DFT results

compound; functional; remark; defect segregation energy with respect to bulk RuAl (negative = bound) [eV]
diffusion of the Ru vacancy along the Σ5 (210)[001] symmetric tilt grain boundary in CsCl-type RuAl; r2SCAN; not checked against measurements; -0.48